MgGa2 (I4/mmm) was studied in r2SCAN (remark: doubtful), where its average Fermi velocity equals 11.48 10⁵ m/s.